At the the learned potential PET-MAD, at its own relaxed structure and not DFT's level, LiYC$_2$O$_6$ in I-42d shows a volume in a learned potential, at its own relaxed structure of 11.85 Å³ per atom, a formation energy in a learned potential, at its own relaxed structures of -2.240 eV per atom and an energy above rivals in a learned potential, at its own relaxed structures of 79 meV per atom.
At the r²SCAN level, Ba$_3$O$_2$(O$_2$) in Pnnm shows a formation energy of -2.46 eV/atom.
According to r2SCAN+rVV10, PtSbPS$_4$ in P2$_1$/m has a volume of 21.3 Å³/atom.
According to r2SCAN+rVV10, Bi2IrO7 in P-1 has a magnetic moment of 0.00 μB/atom.
According to r²SCAN, the (101) MnFePd$_2$ surface in P4/mmm has a surface energy of 1.77 J/m2.
According to r2SCAN+U, Fe5O8 in P21/c has a magnetic moment of 0.00 μB/atom.
At the r²SCAN level, TaNb3N4 in P63/mmc shows a shear modulus of 218 GPa and a Young's modulus of 539 GPa.
According to r²SCAN, Ru$_3$Pt$_3$Ga in P-1 has an energy above competing phases of 34 meV/atom.